formula & space group & method & remark & maximum on-site magnetic moment [μB] & magnetic polarization J [T] & energy gain of the FM state over the most stable alternative spin configuration [meV per magnetic atom] \\
\hline
Na2NiSnO4 & C2/m & r2SCAN+U & the magnetic order is undecided & 1.70 & 0.17 & -2 \\